crystal; symmetry; theory; remark; conduction-band effective mass [m_0]
GaPt2Ti2Sb; I-42d, #122; r2SCAN meta-GGA; doubtful; 0.65